When the reaction SiH3CH3* → CH3* + SiH3* on Si-terminated CoSi2(111) precovered with 4.0 (Cp) per nm² (simulation cell of 1.49 nm² in the surface plane) is calculated with rev-vdW-DF2 (remark: the layer has a lower arrangement that the search missed; the barrier may be too high, as the path starts above the reactants' lowest state; a structure isn't fully relaxed; the barrier may be too low, as DFT didn't follow the whole path), the C-Si bond length in the transition state (breaking bond) is 2.82 Å, the magnitude of the TS imaginary frequency with the slab atoms held fixed is 152 cm^-1, the net Bader charge on the adsorbate in the activated complex is -0.48 e and the zero-point energy contribution to the forward activation barrier is -0.12 eV.